Task: estimate the r2SCAN+rVV10 result for TeSe2 (C2).
Answer: cell volume per atom 28.8 Å³/atom

Q: What does r²SCAN give for monoclinic Na6HF5 (C2/m, no. 12)?
A: The DOS effective mass md* of the conduction band is 2.4 m_0, the NC (300 K) is 9.5e+19 cm^-3, the energy offset of the second conduction band from the first is 1.67 eV, the valence-band hole effective mass is 9.8 m_0, the hole DOS mass mdh is 12 m_0 and the effective density of states in the valence band at 300 K is 1e+21 cm^-3.

Q: What does r²SCAN give for monoclinic ZnAgPd3 (C2/m, no. 12)?
A: The cell volume per atom is 15.0 Å³/atom.

Task: estimate the r²SCAN result for triclinic RbHgHF6 (P-1, no. 2).
Answer: average partial charge on rubidium by Bader partitioning 0.94 e, average partial charge on mercury by Bader partitioning 1.92 e, average partial charge on hydrogen by Bader partitioning 0.73 e and average partial charge on fluorine by Bader partitioning -0.60 e

Q: What does r²SCAN give for ZrRh2Pd (P4/mmm)?
A: The ΔHf is -0.73 eV/atom.

Task: estimate the r2SCAN+U+rVV10 result for Ge2VI6 (C2/m).
Answer: VBM offset between the two spin channels 0.44 eV and energy of the other spin channel's band edge above the conduction band minimum 0.02 eV

Q: What does HSE06 give for ZnSbO2Cl (P21/m)?
A: The calculated Eg^dir is 4.25 eV, the bandgap calculated with spin–orbit coupling (SOC) is 3.87 eV and the calculated spin-orbit-corrected direct band-gap energy is 4.23 eV.

Task: estimate the r2SCAN+rVV10 shifted to the HSE06 gap result for Ba3GeTe4 (Pmn21).
Answer: calculated onset–gap separation (E_onset − E_gap) 0.24 eV, lowest photon energy with direct absorption coefficient α_dir ≥ 10 μm⁻¹ 2.91 eV, direct absorption coefficient at 589 nm 0.00 per μm and ideal PCE at 0.5 μm absorber thickness (direct transitions only) 11.0 %

Task: estimate the r²SCAN result for tetragonal CuRh5Ti4 (P4/mmm, no. 123).
Answer: average interband ε₂ between 800 and 2500 nm 33

Task: estimate the r²SCAN result for Ca2Ni3Ga (P63/mmc).
Answer: magnitude of the Ni quadrupole coupling constant 13.6 MHz, highest NQR transition frequency for Ni 6.96 MHz, Ga-site Vzz -4.51 ×10²¹ V/m², Ga quadrupolar asymmetry parameter ηQ 0.00, magnitude of the Ga quadrupole coupling constant 18.6 MHz and highest NQR transition frequency for Ga 9.32 MHz

Task: estimate the r²SCAN result for cubic IrRhMg6Sr2 (Fm-3m, no. 225).
Answer: optical reflectivity R at 450 nm 48 %, optical reflectivity R at 550 nm 43 %, optical reflectivity R at 633 nm 39 % and optical reflectivity R at 650 nm 38 %

Task: estimate the HSE06 result for U6ON5 (C2/m).
Answer: calculated band gap 0.00 eV